Computed values

## amorphous InGaZnO4, O atom (bonded to 3 In and 1 Ga; 3.18 Å from the defect) at interstitial H (charge -1; as a hydroxyl; nearest metals Zn at 2.5 Å, Zn at 2.6 Å, In at 2.6 Å, In at 2.8 Å and Ga at 2.9 Å)
DFT-r2SCAN results
remark: such values missed their lab check; a learned potential made the glass; metals trap two of the electrons, and in HSE06 such forms are almost never as stable as charge +1; includes a lasting rearrangement of the glass; the sign means little, as η is near 1
quadrupole coupling C_Q of ¹⁷O: 2.19 MHz
field-gradient asymmetry η: 0.90